First-principles data

| Crystal | Space group | Case | Method | Remark | Result |
|---|---|---|---|---|---|
| Sb2S3 | P-1 | sheet, 2 layers | LDA | - | average electron effective mass 0.68 m0 |
| Au2In (101) surface | I4/mcm, tetragonal | 9.1 Å thick layer | r2SCAN+D3(BJ)-ATM | - | E_surf 0.9 J/m^2 |
| Mg2Zn2S3Te | Cm | (010) surface, 4.0 Å film | HSE06 | - | calculated electronic band gap 4.0 eV |
| Cd2HgSe2Te | P3m1, trigonal | - | r2SCAN+D3(BJ) | doubtful: the gap is so narrow that the bands may be crossed or inverted | calculated electronic band gap 0.1 eV |
| 4H-Ge | P63/mmc | (10-11) surface, 4.2 Å film, hydrogen-capped | r2SCAN | - | calculated electronic band gap 2.1 eV |
| Ge7Si | P2_1/m, monoclinic | arsenic incorporated on the silicon sublattice, 1 in every 6 substituted | LDA | - | calculated HOMO-LUMO energy gap ΔE_HL 0.000 eV |
| Hf4Mn2FeCo5 | C2/m, monoclinic | - | HSE06 | - | calculated electronic band gap 0.0 eV |
| FeRhPd (100) surface | P4/nmm, tetragonal | 4.0 Å thick layer | HSE06 | doubtful: it includes the strain energy of another functional's geometry | E_surf 1.9 J/m^2 |
| Ta4N5 (100) surface | I4/m, tetragonal | 13.6 Å thick layer | EV93 | - | work function Φ 2.4 eV |
| TiTaW4 | Cmmm, orthorhombic | - | r2SCAN+SOC | doubtful: it includes the strain energy of another functional's geometry | E_form -0.1 eV/atom |
| Ge5Si2C | Cm | neutral Li interstitial, 32-atom cell, from the pure elements | HSE06 | doubtful: it includes the strain energy of another functional's geometry | formation energy E_f 0.2 eV |
| CoSn8 | P31m, trigonal | neutral native tin interstitial, supercell size: 27 atoms, chemical potential limit: Co-rich | r2SCAN | doubtful | formation energy E_f -0.4 eV |
| InGaAl3Sb5 | R3m | (11-20) surface, 4.4 Å film | HSE06 | - | ionization potential (IP) 5.4 eV |
| Ti4Ru | R-3m | (11-20) surface, 4.4 Å film | TM | - | mean density of states in a window of roughly ±0.2 eV centred on E_F 1.674 states/eV per atom |
| Hg2ZnTe3 | I-4m2 | (100) surface, 11.2 Å film | PBEsol | - | ionization potential (IP) 4.9 eV |
| LaYPt2 | Amm2, orthorhombic | calcium incorporated on the lanthanum sublattice, 1 in every 6 substituted | optB88-vdW | - | mean density of states in a window of roughly ±0.4 eV centred on E_F 0.652 states/eV per atom |